We ran PET-OMAD-S+D3(BJ) (machine-learned potential) on tetragonal tin tungsten oxide (SnWO5) (space group I4mm) and found that its mean atomic volume is 18.4 Å³/atom.